At the r2SCAN+rVV10 level, the reaction [C6H5N]H* + Ru(EtCp)2 → [C6H5N]Ru(EtCp)* + EtCpH (Ru(EtCp)2 = bis(ethylcyclopentadienyl)ruthenium) at a full inhibitor layer of aniline (bound by aniline + OH* → C6H6N* + H2O; 2.7 per nm²) on amorphous TiO2 with 4.1 OH per nm² (1.46 nm² cell) (remark: not checked against measurements; one patch of a glass that a learned potential made; the separated products may be too high) shows a reaction energy from the separated reactants to the separated products of 1.37 eV. At the transition-state theory on ωB97M-V//PBE0-D3(BJ) level, the gas-phase reaction Pt(MeCp)Me3 + H2 → PtHMe3 + MeCpH (remark: not checked against measurements; oxidative addition wasn't searched) shows a log10(k_obs/s⁻¹) under pseudo-first-order conditions, 100 Pa co-reactant, 200 °C of -14.9, a log10(k_obs/s⁻¹) under pseudo-first-order conditions, 100 Pa co-reactant, 300 °C of -11.6 and a log10(k_obs/s⁻¹) under pseudo-first-order conditions, 100 Pa co-reactant, 400 °C of -9.3. At the ωB97M-V//r2SCAN+rVV10 level, hexafluoroacetylacetone (enol) adsorbed on bare rutile SnO2(110) (adsorbed as the whole molecule, 0.78 per square nanometre) (remark: not checked against measurements; depends on the slab's thickness; at best metastable, as a reacted form is lower in r2SCAN+rVV10) shows an energy of adsorption, negative when adsorption is favorable of -2.77 eV. According to optB88-vdW//r2SCAN+rVV10, the reaction [C5H4N]* + HfI4 → I* + [C5H4N]HfI3* at a full inhibitor layer of pyridine (bound by pyridine → C5H4N* + ½ H2; 4.7 per nm²) on W(110) (clean surface) (slab cell with a surface area of 1.48 nm²) (remark: not checked against measurements) has a reaction energy with the products still adsorbed, referenced to the separated reactants of 1.16 eV. According to harmonic transition-state theory on RPBE//rev-vdW-DF2, the reaction Al(CH3CH(CH2)CH3)2(CH2CHCH2)* → Al(CH3CH(CH2)CH3)2* + CH2CHCH2* on Al/Rh-terminated RhAl(110) (remark: a bond is so stretched that an adsorbate may be little more than its pieces; the barrier may be far too high, as the path may not begin at the reactant's lowest pose; the path may not begin at the reactant's pose; no saddle was found on the path) has a log10 of the forward rate constant in s⁻¹ at 200 °C of 7.3, a log10 of the forward rate constant in s⁻¹ at 300 °C of 8.3 and a log10 of the forward rate constant in s⁻¹ at 400 °C of 9.1. At the PBE0-D3(BJ) level, gaseous Ge(acac)2 (acac: acetylacetonato) shows a shortest Ge-O bond in the coordination sphere of the central atom of 1.951 Å, a longest center-to-ligand Ge-O distance of 2.171 Å, an intrinsic atomic orbital charge on the central Ge of 0.84 e and a q(Ge) of the central atom from Bader analysis of 1.41 e. According to DD-r2SCAN, interstitial H in cubic BAs in F-43m (in its lowest form at each charge) (remark: not checked against measurements) has a P_min (q = 0), lowest principal value of the elastic dipole tensor Pij (P > 0 for expansion) of 2.9 eV, an intermediate principal elastic dipole component, charge 0 (sign convention: positive = expansive) of 2.9 eV and a largest principal value of the elastic dipole tensor in charge state 0 (positive for lattice expansion) of 17.6 eV. At the PBEsol ΔSCF on HSE06 geometries level, a Si atom (bonded to 3 O at 1.63 to 1.65 Å and 1 Si at 2.41 Å; 1.4 Å from the defect's centre; 1.4 Å into the amorphous SiO2 from the SiO2/HfO2 interface nearest the channel's upper face) at an O vacancy (charge 0; 2.7 Å into the amorphous SiO2 from the SiO2/HfO2 interface nearest the channel's upper face) in a stack of HfO2/SiO2 on Si(001) (remark: atoms' shifts narrowly missed their lab check; one small model of the interface; the frozen core made Si's shifts 12% too large in test molecules) shows a Si 2p binding energy shift with respect to the same atom without the defect of -0.63 eV, a ΔEB^initial(Si 2p) vs. the same atom without the defect of -0.18 eV and a final-state term of ΔEB(Si 2p) relative to the same atom in the defect-free model of -0.45 eV.